Computed values

Crystal, Symmetry, Case, Functional, Result
PtGaTaO6, P42nm, "(100) surface, ending in 3 O over PtGaTa", r²SCAN, height of occupied surface states above the valence-band maximum (VBM) 0.33 eV; unoccupied surface-state position below the conduction band edge 0.35 eV; azimuthally averaged tensile surface stress 1.4 N/m
Sr2MnO4, I4/mmm, "(110)-oriented surface, terminated by a half layer of O, with Sr2MnO2 beneath", r²SCAN+U, height of occupied surface states above the valence-band maximum (VBM) 0.43 eV; azimuthally averaged tensile surface stress 0.5 N/m
WSiO5, C2/c, "(10-1)-oriented surface, terminated by a half layer of SiO, with O beneath", r²SCAN, height of occupied surface states above the valence-band maximum (VBM) 0.43 eV; azimuthally averaged tensile surface stress -0.9 N/m
CaAl12O19 (calcium hexaaluminate), P6_3mc, "(10-10)-oriented surface, terminated by Ca (out of CaAl6O2), with O, a half layer of O, Al6O2 (out of CaAl6O2) and 2 O beneath", r²SCAN, height of occupied surface states above the valence-band maximum (VBM) 0.22 eV; unoccupied surface-state position below the conduction band edge 1.09 eV; azimuthally averaged tensile surface stress 2.9 N/m
LuAlO3 (LuAP), Pnma, "(010)-oriented surface, terminated by a half layer of LuO, with O beneath", r²SCAN, height of occupied surface states above the valence-band maximum (VBM) 1.08 eV; unoccupied surface-state position below the conduction band edge 2.02 eV; azimuthally averaged tensile surface stress -0.4 N/m
chalcopyrite magnesium silicon arsenide, -, "(101)-oriented surface, terminated by a half layer of As, with Mg beneath", r²SCAN, height of occupied surface states above the valence-band maximum (VBM) 0.29 eV; unoccupied surface-state position below the conduction band edge 0.36 eV; azimuthally averaged tensile surface stress 2.3 N/m
LaSbO4 (lanthanum orthoantimonate), P2_1/c, "(001)-oriented surface, O-terminated, with LaO beneath", r²SCAN, height of occupied surface states above the valence-band maximum (VBM) 0.32 eV; azimuthally averaged tensile surface stress 2.0 N/m
Ca2FeO3Cl, P4/nmm, "(102)-oriented surface, O-terminated, with Fe, Ca, O and O beneath", r²SCAN+U, height of occupied surface states above the valence-band maximum (VBM) 0.25 eV; unoccupied surface-state position below the conduction band edge 0.56 eV; azimuthally averaged tensile surface stress 1.3 N/m